Calculated properties

Crystal & Space group & Method & Result \\
\hline
V$_{2}$LaGe$_{2}$ & I4/mmm & DFT-r2SCAN & mean Bader charge (La) 1.46 e; mean Bader charge (V) 0.70 e; mean Bader charge (Ge) -1.43 e \\
GaAg$_{2}$BaGe & P4/nmm & DFT-r2SCAN & mean Bader charge (Ba) 1.27 e; mean Bader charge (Ag) -0.44 e; mean Bader charge (Ga) 0.01 e; mean Bader charge (Ge) -0.41 e \\
Mg2Rh2Zn3 & C2/m & DFT-r2SCAN & mean Bader charge (Mg) 1.55 e; mean Bader charge (Rh) -1.57 e; mean Bader charge (Zn) 0.01 e \\
CrCu$_{2}$Tl$_{3}$F$_{9}$ & C2/m & r2SCAN+U & mean Bader charge (Tl) 0.89 e; mean Bader charge (Cu) 1.14 e; mean Bader charge (Cr) 2.04 e; mean Bader charge (F) -0.78 e \\
C18H12BeN2O2S2 & Aea2 & r2SCAN+rVV10 & mean Bader charge (N) -1.45 e; mean Bader charge (H) 0.08 e; mean Bader charge (Be) 1.75 e; mean Bader charge (C) 0.13 e; mean Bader charge (O) -1.38 e; mean Bader charge (S) 0.32 e \\
SrCu2In2 & C2/m & DFT-r2SCAN & mean Bader charge (Sr) 1.38 e; mean Bader charge (Cu) -0.52 e; mean Bader charge (In) -0.17 e \\
InAg$_{2}$La$_{3}$ & P$\bar{3}$m1 & DFT-r2SCAN & mean Bader charge (La) 1.28 e; mean Bader charge (Ag) -1.22 e; mean Bader charge (In) -1.38 e \\
BaPbSiS4 & P21/m & r2SCAN+rVV10 & mean Bader charge (Ba) 1.53 e; mean Bader charge (Pb) 1.15 e; mean Bader charge (Si) 2.71 e; mean Bader charge (S) -1.35 e \\
Ag$_{4}$Ba$_{3}$Ge$_{4}$ & Immm & DFT-r2SCAN & mean Bader charge (Ba) 1.29 e; mean Bader charge (Ag) -0.38 e; mean Bader charge (Ge) -0.58 e \\
GaZn$_{2}$Rh$_{4}$Si & P4/mmm & DFT-r2SCAN & mean Bader charge (Rh) -0.62 e; mean Bader charge (Zn) 0.55 e; mean Bader charge (Ga) 0.64 e; mean Bader charge (Si) 0.75 e \\
MgNiGe3 & Cmmm & DFT-r2SCAN & mean Bader charge (Mg) 1.64 e; mean Bader charge (Ni) -0.63 e; mean Bader charge (Ge) -0.34 e \\
Mg3AgAu2 & P-3m1 & DFT-r2SCAN & mean Bader charge (Mg) 1.60 e; mean Bader charge (Ag) -1.03 e; mean Bader charge (Au) -1.88 e \\
AgZn2BO4 & I-42m & DFT-r2SCAN & mean Bader charge (Ag) 0.59 e; mean Bader charge (Zn) 1.30 e; mean Bader charge (B) 2.42 e; mean Bader charge (O) -1.40 e \\
potassium octahydrotriborate & Cmcm & DFT-r2SCAN & mean Bader charge (K) 0.89 e; mean Bader charge (B) 1.37 e; mean Bader charge (H) -0.62 e \\
Y$_{4}$Si$_{3}$S$_{12}$ & R3c & DFT-r2SCAN & mean Bader charge (Y) 2.08 e; mean Bader charge (Si) 2.71 e; mean Bader charge (S) -1.37 e \\
KMnCO$_{3}$F & P$\bar{6}$c2 & r2SCAN+U & mean Bader charge (K) 0.89 e; mean Bader charge (Mn) 1.59 e; mean Bader charge (C) 2.36 e; mean Bader charge (O) -1.33 e; mean Bader charge (F) -0.85 e \\